Simulation summary

(11-20)-oriented TlSbPBr surface (space group R3m), 7.9 Å thin film by PBEsol => surface energy γ 0.2 J/m^2